DFT results

gaseous AlC12H25N2, the monomer of Al2(C8H15N2)2(Et)4 (C8H15N2 has SMILES CCC(C)N=C1CCC[N-]1), from the crystal with space group P21/c, 2 formula units per primitive cell by rev-vdW-DF2 → lowest harmonic wavenumber 15 cm-1
hydrolytic cleavage of Si-O in Si(OH)3-OH facilitated by H3PO4, in water, 3 further explicit waters, etchant at 1 mol/L, associative path by ωB97M-V/SMD//B3LYP-D4 (remark: this method missed its lab check) → Gibbs energy of the reactant complex relative to the separated reactants (25 °C) 13.7 kJ/mol
Sn-doped polar orthorhombic Hf0.5Zr0.5O2 (Pca2₁) with Sn on 6.25% of cation sites, (001) film at +2% biaxial strain, one quasi-random Hf15Zr15Sn2O64 cell by r²SCAN+rVV10 → mean Bader charge of Zr 2.69 e
Si(100)-(2×1), with one Br on each dimer atom, one impact of a neutral 25 eV Xe atom, incident along the normal, on a line that passes 0.93 Å from Br 2.1 Å above the top and 0.70 Å from Si at the top, slab at 0 K by r²SCAN+rVV10 on r²SCAN geometries (remark: not checked against measurements; one trajectory, not a mean) → lasting energy change (of the relaxed slab and whatever left it, at rest, over the untouched slab and the free projectile) 3.54 eV